DFT results

Br8CsH2Mo (P-1, #2) by r2SCAN+U+rVV10 => μ0M 0.034 T
PtRb6Sn (Amm2, #38) by r2SCAN => μ0M 0.010 T, spin polarization at EF 3 %